{"compound": "bare Pt(111) versus methylated amorphous SiO2 (a model of SiOCH), with 2.8 Si-CH3 and 1.4 OH per nm²", "system": "initial uptake of tricarbonyl(2,3-dimethylbutadiene)ruthenium with no inhibitor, precursor at 10 Pa", "method": "transition-state theory on r2SCAN+rVV10 (no better than guessing on published processes)", "remark": "this method missed its lab check on sticking probabilities; first steps on ideal surfaces, not a film's selectivity; one patch of a glass that a learned potential made; the slab may have a lower form; this approach missed its lab check on selectivity; uptake on Pt(111) may be too high; uptake on SiOCH may be too low", "log10 of the uptake rate on Pt(111) over that on SiOCH (150 °C)": 13.3}